rev-vdW-DF2//r²SCAN+rVV10 run on amorphous SiO2 with 4.1 OH/nm², reaction O-H* + SiH(NMe2)3 → O-SiH(NMe2)2* + HNMe2 (SiH(NMe2)3 = tris(dimethylamino)silane) at a full inhibitor layer of (dimethylamino)trimethylsilane (bound by SiMe3(NMe2) + H* → SiC3H9* + C2H7N; 2.8 per nm²), surface cell area 1.45 nm² (remark: not checked against measurements; one patch of a glass that a learned potential made; the by-product is still bonded; the slab has a lower form) finished: reaction energy (from the separated reactants to an intermediate that still holds the by-product) = 1.58 eV
PBE0-D3(BJ) on r²SCAN+rVV10 geometries run on Ga2O3 in non-crystalline form, reaction Ga-O + H2O → Ga-OH + H-O of one molecule with one Ga-O bond, minimum from a search over such bonds (remark: the same calculation in r2SCAN+rVV10 missed its lab check on reaction energies; a learned potential made the glass; the search is unsure in glasses with a metal; the attacked bond doesn't fully break) finished: reaction energy (from the free gas and the empty glass, negative if favourable) = -1.13 eV
optB88-vdW//rev-vdW-DF2 run on the reaction SiCl4* → SiCl3* + Cl* on Ru(0001) (remark: not checked against measurements) finished: reaction energy (each species adsorbed separately) = -2.32 eV
rev-vdW-DF2//r²SCAN+rVV10 run on bare (110) face of molybdenum, reaction SiMe3(OMe) → C4H11OSi* + H* (by C-H scission; SiMe3(OMe) = methoxytrimethylsilane), surface cell area 1.12 nm² (remark: not checked against measurements) finished: reaction energy (from the separated reactants to the adsorbed products) = -1.78 eV
r²SCAN+rVV10 run on amorphous HfO2 with 6.7 OH/nm², reaction HfCl4 → HfCl3* + Cl* at a full inhibitor layer of benzenethiol (bound by PhSH + OH* → C6H5S* + H2O; 4.2 per nm²), less one molecule per cell,, surface cell area 1.19 nm² (remark: not checked against measurements; one patch of a glass that a learned potential made) finished: reaction energy (from the separated reactants to the adsorbed products) = -0.58 eV
optB88-vdW//rev-vdW-DF2 run on reaction Rh(MeCp)(chd)* → Rh(cyclo[CH2CHCHCHCHCH])(MeCp)* + H* on Rh(111), chd: 1,3-cyclohexadiene (remark: this method puts whole depositions too far uphill) finished: reaction energy (each species adsorbed separately) = -2.24 eV
optB88-vdW//rev-vdW-DF2 run on dissociation of adsorbed CHCHCHCHCHCHCCH into adsorbed CHCHCHCHCHCHCC and H on Cu(111) (remark: not checked against measurements) finished: reaction energy (each species adsorbed separately) = 0.27 eV
r²SCAN+rVV10//rev-vdW-DF2 run on Cl atom transfer from adsorbed Al(CH3)3Cl to the Al-terminated Al3Ti(110) surface, leaving Al(CH3)3* (remark: this method puts whole depositions too far uphill) finished: reaction energy (each species adsorbed separately) = -0.37 eV
r²SCAN+rVV10//rev-vdW-DF2 run on loss of one H atom from adsorbed HCN to the surface, forming CN* and H*, on Si-terminated MoSi2(112) in the tetragonal phase (remark: not checked against measurements; the surface itself rearranges) finished: reaction energy (each species adsorbed separately) = 0.19 eV
rev-vdW-DF2//r²SCAN+rVV10 run on bare (110) face of tungsten, reaction Mo(NMe2)4 → C8H23MoN4* + H* (by C-H scission; Mo(NMe2)4 = tetrakis(dimethylamido)molybdenum) at a full inhibitor layer of acetic acid (bound by AcOH → C2H3O2* + ½ H2; 7.4 per nm²), less one molecule per cell,, surface cell area 1.48 nm² (remark: not checked against measurements; a product has no bond to the surface, and might desorb; the inhibitors move aside, over an unknown barrier) finished: reaction energy (from the separated reactants to the adsorbed products) = 0.58 eV
RPBE//r²SCAN+rVV10 run on 5-fold site on the ScF3(100) surface, ligand transfer F* + HCl → Cl* + HF, which hands Cl to a top Sc atom (originally bonded to 5 F), 1.62 nm² supercell (remark: not checked against measurements) finished: reaction energy (from the separated reactants to the separated products) = 0.32 eV, reaction energy (from the separated reactants to the adsorbed products, before desorption) = 0.28 eV, desorption energy of the gaseous product = 0.04 eV
r²SCAN+rVV10//rev-vdW-DF2 run on dissociation of adsorbed CH3NC(CH3)NCH2 into adsorbed CH3NC(CH3)NCH and H on Co(0001) (remark: not checked against measurements) finished: reaction energy (each species adsorbed separately) = -0.26 eV
rev-vdW-DF2//r²SCAN+rVV10 run on clean (100)-oriented TiN surface, reaction RuO4 → RuO2* + O* + O* (in which further bonds part too), surface cell area 1.16 nm² (remark: not checked against measurements; a structure isn't fully relaxed; other bonds change too) finished: reaction energy (from the separated reactants to the adsorbed products) = -6.43 eV
r²SCAN+rVV10 run on amorphous Al2O3 with 7.2 OH/nm², reaction CF3COOH → C2O2F3* + H*, surface cell area 1.11 nm² (remark: not checked against measurements; one patch of a glass that a learned potential made; the slab has a lower form) finished: reaction energy (from the separated reactants to the adsorbed products, with the surface annealed) = -1.81 eV
optB88-vdW//rev-vdW-DF2 run on SiI2CH2CHCH2* -> SiICH2CHCH2* + I* on RhSi(011) with the MnP structure, Si-terminated, in the b < a < c setting (remark: not checked against measurements) finished: reaction energy (each species adsorbed separately) = -0.36 eV
r²SCAN+rVV10//rev-vdW-DF2 run on Cl atom transfer from adsorbed MoCl3 to the Si-terminated Mo5Si3(110) surface, leaving MoCl2* (remark: this method puts whole depositions too far uphill) finished: reaction energy (each species adsorbed separately) = -0.28 eV
r²SCAN+rVV10//rev-vdW-DF2 run on the reaction OBO* → BO* + O* on Ir(211) (remark: not checked against measurements) finished: reaction energy (each species adsorbed separately) = 0.17 eV
r²SCAN+rVV10 run on hydrogenated amorphous SiC with 42 atomic percent hydrogen (simulated as Si40C44H60), reaction Si-C + H2 → Si-H + H-C of one molecule with one Si-C bond, at one 1.88 Å bond taken as typical, where the attacked silicon bonds to 1 H and 3 C and the departing carbon to 2 H and 2 Si, making angles of 108°, 111° and 112° with the bond (remark: this method missed its lab check on reaction energies; the glass is a bond-switching model) finished: reaction energy (from the free gas and the empty glass, negative if favourable) = 0.23 eV
RPBE//rev-vdW-DF2 run on CH2C* → CHC* + H* on C49 TiSi2(021) (Si-terminated, a < c < b setting) (remark: not checked against measurements) finished: reaction energy (each species adsorbed separately) = 0.21 eV
rev-vdW-DF2 run on reaction Pt(CH3C(O)CHC(CH2)O)(acac)* → Pt(acac)* + CH3C(O)CHC(CH2)O* on Si-terminated PtSi(011) (axes b < a < c), acac: acetylacetonate (remark: this method puts whole depositions too far uphill) finished: reaction energy (each species adsorbed separately) = -1.25 eV
rev-vdW-DF2//r²SCAN+rVV10 run on Si(100)-(2×1) passivated with one Cl per dimer atom (two per dimer), etch step (*Si)2(*SiCl)Si• + Br2(g) → (*Si)2(*SiCl)SiBr + Br(g) (the dangling bond taking Br from Br2), 1.18 nm² supercell (remark: not checked against measurements; without the halogen atom's spin-orbit coupling) finished: reaction energy (from the separated reactants to the separated products) = -1.19 eV, reaction energy (from the separated reactants to the adsorbed products, before desorption) = -1.61 eV
rev-vdW-DF2 run on CH(a) → C(a) + H(a) over the Al/Ir-terminated IrAl(110) facet (remark: not checked against measurements) finished: reaction energy (each species adsorbed separately) = 0.35 eV
optB88-vdW//rev-vdW-DF2 run on CHCHCHCHCHCHCCH(a) → CHCHCHCHCCH(a) + C2H2(a), θ-CuAl2(001), Al termination (remark: not checked against measurements) finished: reaction energy (each species adsorbed separately) = 0.14 eV